Calculated properties

compound & space group & system & theory & remark & defect formation energy [eV] \\
\hline
beta1-ThK$_2$F$_6$ & - & neutral missing fluorine atom (v$_{\mathrm{F}}$) (10-fold site), supercell size: 27 atoms, reference: pure elements & SevenNet-l3i5 (machine-learned potential) & - & 4.9 \\
Ti$_5$NbCN$_5$ & P3m1 & neutral N monovacancy (VN) (site 5 of 5), 48-atom host supercell, chemical potentials taken from the elemental phases & PBEsol & - & 2.9 \\
HgGeF$_6$ & R$\bar{3}$ & neutral Ge on the Hg site (GeHg), 32-atom host supercell, chemical potentials taken from the elemental phases & r²SCAN-L & doubtful: it includes the strain energy of another functional's geometry & -1.3 \\
Ti$_2$Ru$_4$PtAl$_3$ intermetallic & R3m & neutral Pt on the Ru site (PtRu) (site 2 of 4), 30-atom host supercell, chemical potentials taken from the elemental phases & HSE06 & doubtful: it includes the strain energy of another functional's geometry & -1.2 \\
P & Amm2 & neutral vacancy (VP) (site 3 of 4), 24-atom host supercell, chemical potentials taken from the elemental phases & r²SCAN+D3(BJ) & - & 1.9 \\
Ba4PtPdBr2 & P2/m & neutral Pt vacancy, 32-atom cell, from the pure elements & PET-MAD-S 1.6 (machine-learned potential) & - & 2.0 \\
yttrium indium tin selenide YIn$_2$SnSe$_4$ & P2/m & neutral Se on the Sn site (SeSn), 32-atom host supercell, chemical potentials taken from the elemental phases & optPBE-vdW & doubtful: it includes the strain energy of another functional's geometry & 1.3 \\
In$_3$Ga$_3$AsSb$_5$ & Cm & neutral In on the Ga site (InGa) (next to 4 Sb), 36-atom host supercell, chemical potentials taken from the elemental phases & PET-OMat-S (machine-learned potential) & - & 0.0 \\
Ti5Ru4Al & P4/mmm & neutral H interstitial, 40-atom cell, from the pure elements & PBEsol & - & 0.2 \\
NbMo3C2N2 & P-6m2 & neutral C-on-N antisite, 32-atom cell, from the pure elements & PET-OMAD-S (machine-learned potential) & - & 1.5 \\
SrZnSb2 & I4/mmm & neutral Sr vacancy, 40-atom cell, from the pure elements & PET-OMAD-S (machine-learned potential) & - & 3.1 \\
PtS$_2$O$_8$ & C2/m & neutral Cu interstitial ($\mathrm{Cu_{i}}$), 33-atom host supercell, chemical potentials taken from the elemental phases & rVV10 & - & -0.3 \\
strontium zinc gallium germanide Sr$_2$Zn$_4$Ga$_3$Ge & C222 & neutral Ge on the Ga site (GeGa) (4-fold site), 30-atom host supercell, chemical potentials taken from the elemental phases & PBEsol & - & 0.0 \\
BaAu$_2$AlSn intermetallic & P4/nmm & neutral Sn monovacancy (VSn), 30-atom host supercell, chemical potentials taken from the elemental phases & optB88-vdW & doubtful: it includes the strain energy of another functional's geometry & 0.5 \\
ScCoPdAl intermetallic & F$\bar{4}$3m & neutral Co monovacancy (VCo), 32-atom host supercell, chemical potentials taken from the elemental phases & MACE-MPA-0 (machine-learned potential) & - & 0.5 \\
Cd3HgTe4 & Pmm2 & neutral Cd-on-Hg antisite, 32-atom cell, from the pure elements & r²SCAN+SOC & doubtful: it includes the strain energy of another functional's geometry & -0.7 \\
BaRh$_2$Zn intermetallic & R3m & neutral H interstitial ($\mathrm{H_{i}}$), 32-atom host supercell, chemical potentials taken from the elemental phases & BEEF-vdW & doubtful: it includes the strain energy of another functional's geometry & -0.2 \\
Nb$_3$Ru$_7$Ir$_2$ intermetallic & P$\bar{4}$m2 & neutral Ru monovacancy (VRu) (site 4 of 4), 48-atom host supercell, chemical potentials taken from the elemental phases & r²SCAN+D3(BJ)-ATM & - & 2.5 \\
Ca4MgSe5 & R-3m & neutral Mg-on-Ca antisite (site 2 of 2), 30-atom cell, from the pure elements & PBEsol & - & 1.7 \\
Au$_8$Ag$_3$Ga$_2$ intermetallic & Cmmm & neutral Au on the Ag site (AuAg) (10-fold site), 26-atom host supercell, chemical potentials taken from the elemental phases & PBEsol & - & 0.1 \\
W3VS7Se & Pm & neutral S vacancy (site 4 of 7), 24-atom cell, from the pure elements & MACE-MPA-0 (machine-learned potential) & doubtful: it includes the strain energy of another functional's geometry & 2.6 \\
double perovskite Ba2MoNiO6 & Fm-3m & neutral Li interstitial, 40-atom cell, from the pure elements & r²SCAN & not the ground state & 1.0 \\
TaRu$_5$Al$_4$ intermetallic & P$\bar{1}$ & neutral Al on the Ru site (AlRu) (next to 6 Al, 6 Ru and 2 Ta), 30-atom host supercell, chemical potentials taken from the elemental phases & PBEsol & - & 0.5 \\
barium gallium aluminum germanide Ba$_2$Ga$_3$Al$_4$Ge & P$\bar{4}$m2 & neutral Ga on the Al site (GaAl) (site 3 of 3), 40-atom host supercell, chemical potentials taken from the elemental phases & optB88-vdW & doubtful: it includes the strain energy of another functional's geometry & 0.0 \\
ordered Sc$_{0.5}$In$_{0.125}$Ga$_{0.375}$N & P3m1 & neutral N monovacancy (VN) (site 3 of 8), 48-atom host supercell, chemical potentials taken from the elemental phases & r²SCAN & - & 4.9 \\
ordered MoS$_{1.25}$Se$_{0.25}$Te$_{0.5}$ & Pm & neutral S monovacancy (VS) (site 2 of 5), 24-atom host supercell, chemical potentials taken from the elemental phases & r²SCAN+D3(BJ) & - & 3.4 \\
Mg14GaSn & P-6m2 & neutral Ga-on-Mg antisite (next to 2 Ga and 10 Mg), 32-atom cell, from the pure elements & HSE06 & doubtful: it includes the strain energy of another functional's geometry & -0.2 \\
Ba$_3$In$_5$ intermetallic & P6$_3$/mmc & neutral In on the Ba site (InBa) (18-fold site), 32-site supercell, μ_Ba at the Ba-rich limit & r²SCAN+SOC & - & 2.8 \\
TiCu$_7$Al$_5$ intermetallic & C2 & neutral Al monovacancy (VAl) (next to 5 Al, 8 Cu and 1 Ti), 26-atom host supercell, chemical potentials taken from the elemental phases & r²SCAN & - & 2.3 \\
TiIrRhGa intermetallic & I$\bar{4}$m2 & neutral Rh on the Ti site (RhTi), 32-atom host supercell, chemical potentials taken from the elemental phases & HSE06 & doubtful: it includes the strain energy of another functional's geometry & 2.4 \\
K$_2$NaAg$_3$C$_6$N$_6$ & P$\bar{3}$1m & neutral K self-interstitial ($\mathrm{K_{i}}$), 54-atom host supercell, chemical potentials taken from the elemental phases & PET-OMAD-S (machine-learned potential) & - & -2.4 \\
SbP & P$\bar{1}$ & neutral P self-interstitial ($\mathrm{P_{i}}$), 36-site supercell, μ_Sb at the Sb-rich limit & SOGGA & doubtful: it includes the strain energy of another functional's geometry & 0.2 \\